compound	system	theory	remark	C_Q (e²qQ/h) of ⁶⁷Zn [MHz]
a-InGaZnO4 at a low density of 5.24 g/cm³	Zn atom (bonded to 4 O; 2.36 Å from the defect) at interstitial H (charge -1; as a hydroxyl; nearest metals Zn at 2.4 Å, Zn at 2.4 Å, Ga at 2.6 Å, In at 2.9 Å and In at 3.5 Å)	LAK on r2SCAN geometries	such values missed their lab check; a learned potential made the glass; it may ionize in a larger cell; metals trap two of the electrons, and in HSE06 such forms are almost never as stable as charge +1	-10.9